CoPt3Al4 (R3, No. 146) was studied in DFT-r2SCAN, where its electronic density of states near the Fermi level (within about 0.4 eV) equals 0.512 states/eV per atom, its maximum phonon frequency at Γ (simulation cell) equals 372.1 cm^-1 and its ΔH_mix relative to PtAl (P213) and CoAl (P213) equals 31.54 meV atom⁻¹. Cd2HgZnTeSe2S (Pm, No. 6) was studied in Stillinger-Weber (force field), where its v_t (polycrystal) equals 2.076 km/s and its θ_D from the mean sound velocity equals 229.9 K. Within DFT-PBEsol, Mn2Fe4Al5Sn (Imm2, No. 44) is found to have a volume of 15 Å3/atom. ZnSnTeO6 (P312, No. 149) was studied in DFT-r2SCAN, where its calculated E_g (direct) equals 2.303 eV. Within DFT-PBEsol, Ba2Cu3 (R-3m, No. 166) is found to have a volume of 27 Å3/atom. Within DFT-PBEsol, Ga3PAsSb (Cm, No. 8) is found to have a Voigt–Reuss–Hill shear modulus of 38.85 GPa, a Young's modulus (Voigt–Reuss–Hill average) of 97.17 GPa, a ν_H of 0.251, a calculated Vickers hardness (empirical relation) of 5.867 GPa, a speed of sound (longitudinal, polycrystalline) of 4.781 km/s and a v_t (polycrystal) of 2.759 km/s. Within AM05, CdMg4S2Se3 (Imm2, No. 44) is found to have a hole eff. mass (directional harmonic avg.) of 0.634 mₑ. Within rSCAN, Ca2SSe (R-3m, No. 166) (-0.75% biaxial strain in the (0001) plane) is found to have a calculated bandgap of 2.5 eV.